First-principles data

| Compound | Symmetry | System | Theory | Result |
|---|---|---|---|---|
| Pd₃Ni₂Co₂Fe | Pm, monoclinic | - | DFT-PBE | magnetic moment per atom 1.1 μ_B/atom |
| SrAs | P-62m | (10-10) surface, 21.4 Å film | PET-OMat-S (machine-learned potential) | surface energy 0.7 J/m^2 |